{"formula": "monoclinic AlInGa2N2As2", "sg": "No. 6", "xc": "optB88-vdW", "N(E) within ~0.4 eV of EF [states/eV per atom]": 0.040}